Simulation summary

Crystal  Space group  Functional  Cohesive energy E<sub>coh</sub> [eV/atom]  experiment
claudetite (arsenic trioxide)  -  r2SCAN  4.08  cohesive energy = 4.1007 eV per atom (claudetite, 0 K)
AlV4S8  F-43m  r2SCAN  4.74  -